## (11-23)-oriented AlFe6Ge surface [R-3m, no. 166]
r2SCAN results
surface energy σ: 1.97 J m-2

## pyrite-type MgTe2 [Pa-3, no. 205]
r2SCAN+rVV10 results
bulk modulus B: 44 GPa

## (010)-oriented SnZrHf2N surface [Cmcm, no. 63], slab: large
r2SCAN results
r2SCAN-calculated hydrogen adsorption energy ΔE_H: -1.254 eV

## Hf36CoSi17C18 [Amm2]
r2SCAN results
remark: the magnetic order is undecided
site magnetic moment (max.): 1.79 μB
saturation magnetization: 0.00 T
absolute value of the spin polarization at EF: 0.00 %
energy change from FM to the most stable non-FM ordering: -2 meV per magnetic atom